crystal  symmetry  system  theory  remark  Em along [001] (no ZPE) [eV]  energy barrier for [001] diffusion with zero-point vibrational energy from r2SCAN [eV]
TiSi₂  Cmcm  diffusion of interstitial argon, along the migration path, Ar displaces a host Si atom and occupies its site  PBEsol on rescaled r2SCAN geometries  not checked against measurements; the lowest interstitial has a host atom off its site, which may take a high barrier to reach; the small cell strains the interstitial, raising its energy; the small cell strains the saddle, raising its energy; one hop wasn't confirmed by a DFT saddle, so a barrier may be higher; a lower path may have been missed; reaching this path from the most stable site may cost more  0.97  0.95